Simulation summary

## trigonal ZnSe₂ (P3̄m1)
r²SCAN+D3(BJ) results
calculated energy gap: 0.00 eV

## trigonal Ga₆PAs₅ (P3m1), (101̄0) biaxial strain, ε = -1.2%
r2SCAN meta-GGA results
cell parameter along the c axis: 19.40 Å
ρ_calc: 5.201 g/cc
average nearest-neighbor distance: 2.411 Å
smallest first-neighbour distance of arsenic: 2.425 Å
longest As bond length in the first coordination shell: 2.443 Å
(101̄0) out-of-plane strain: 0.647 %

## CuAu-ordered InGaP2 (P-4m2)
DFT-LDA results
calculated energy gap: 0.78 eV
experiment: InGaP2 (phase not stated): band gap = 1.8 eV

## hexagonal PbZnHf₄C₂ (P6̄m2)
MACE-MPA-0 (machine-learned potential) results
enthalpy of formation: -0.65 eV atom⁻¹

## tetragonal FeLi₂Te₂ (P4̄m2), (001) biaxial strain, ε = -1%
SevenNet-l3i5 (machine-learned potential) results
remark: not the ground state
V/N: 25.4 Å3/atom

## orthorhombic Ti₂PbSrO₆ (Pmm2)
revTPSS results
remark: doubtful
hole effective mass (harmonic mean over directions): 0.946 mₑ

## tetragonal Ni₃Pt₃CoMn (P4̄m2)
SevenNet-l3i5 (machine-learned potential) results
elastic modulus C44: 118.2 GPa

## orthorhombic Cd₄STe₃ (Pmm2)
SevenNet-l3i5 (machine-learned potential) results
lowest optical phonon frequency at Γ (imaginary shown as negative): 29.27 cm^-1